DFT results

Formula, Case, Method, Remark, Result
"HfO₂(1̄11) (monoclinic, fluorinated, F coverage 18.3 nm⁻²)", "Si atom (bonded to 3 H and N; Si-N 1.70 Å) of intact adsorbed trisilylamine, coverage 0.76 × 10¹⁴ cm⁻²", r²SCAN+rVV10, "the surface is metastable, as it has a lower form; a bond of the surface opens", length of the shortest silicon–hydrogen bond 1.48 angstrom; maximum bond distance r_max(Si–H) 1.52 angstrom; height h above the top non-H atom of the adsorbate-free slab 1.3 angstrom
"clean, distorted cubic TaN(100) surface", "Si atom (bonded to 3 H and N, and to N of the surface) of intact adsorbed trisilylamine, coverage 0.65 × 10¹⁴ cm⁻²", r²SCAN+rVV10, "the thin slab distorts; the surface is metastable, as it has a lower form; at best metastable, as a reacted form is lower; a bond of the surface opens", length of the shortest silicon–hydrogen bond 1.49 angstrom; maximum bond distance r_max(Si–H) 1.69 angstrom; Si-N bond distance 1.78 angstrom; Si–N bond length to the surface 1.76 angstrom; height h above the top non-H atom of the adsorbate-free slab 1.3 angstrom
adsorbate-free β-Si₃N₄(0001), "Si atom (in C6H14NSi; bonded to 2 H and N, and to N of the surface) of reacted SiH3(NiPr2) (split into C6H14NSi (on N and Si), H (on Si) and 2 × H (on N)), coverage 0.67 × 10¹⁴ cm⁻²", r²SCAN+rVV10, "the surface is metastable, as it has a lower form; other products may be lower", length of the shortest silicon–hydrogen bond 1.47 angstrom; maximum bond distance r_max(Si–H) 1.49 angstrom; Si-N bond distance 1.74 angstrom; Si–N bond length to the surface 1.78 angstrom; height h above the top non-H atom of the adsorbate-free slab 1.6 angstrom